| Compound | Space group | Method | net spin moment [μ_B/atom] |
|---|---|---|---|
| CeSr$_{2}$O$_{4}$ | Pbam, no. 55 | r2SCAN | 0.00 |
| BaTiS3 | P63mc | r2SCAN | 0.00 |